Computed values

Compound  Symmetry  Method  Result
Ca$_{2}$MnO$_{6}$Sb  P$\bar{1}$  HSE  theoretical direct gap E$_{g}$^dir 2.74 eV; theoretical band gap with SOC 2.72 eV
La$_{3}$Mg$_{2}$Sn  Cmmm  r²SCAN  D(E$_{F}$) with spin-orbit interaction 1.02 per eV per atom
O$_{13}$Sc$_{2}$Zr$_{5}$  R3  r2SCAN+SOC  bandgap (r2SCAN, SOC included) 4.31 eV
C$_{4}$K$_{3}$N$_{4}$O$_{2}$Re  P$\bar{1}$  r2SCAN shifted to the HSE06 gap  n (λ = 589 nm, E at 54° to c) 1.68; refractive index at 589 nm for light polarized at 26° to b 1.73; refractive index at 589 nm for light polarized at 23° to a 1.83